Computed values

formula & system & method & remark & result \\
\hline
α-cristobalite SiO$_2$(101) slab terminated by 4.9 single Si–OH groups per nm² of surface & etch step (*O)GeF3 + HF(g) → *OH + GeF4(g) (HF breaking the last Ge-O back bond; once the site has reacted with 2 HF; Ge in place of the reacting Si atom; the site also has a dative bond to *OH), 1.63 nm² cell & r2SCAN+rVV10 & the reference surface relaxed to a lower form & vacuum-referenced highest occupied eigenvalue of the slab prior to the step -8.26 eV; energy of the lowest unoccupied state of the initial slab, referenced to vacuum -2.40 eV; highest occupied orbital energy ε$_{HOMO}$ of the slab relative to E$_{vac}$ (post-step, any volatile product removed) -8.02 eV; lowest unoccupied energy level of the slab relative to vacuum after the reaction step and removal of any gaseous product -1.41 eV \\
unpassivated GaN(10$\bar{1}$0) surface & etch step *GaF + HF(g) → *GaF-F + H (on 1 N) (HF splitting its H-F bond; once the site has reacted with 1 HF), 0.99 nm² cell & r2SCAN+rVV10 & - & vacuum-referenced highest occupied eigenvalue of the slab prior to the step -6.35 eV; energy of the lowest unoccupied state of the initial slab, referenced to vacuum -4.37 eV \\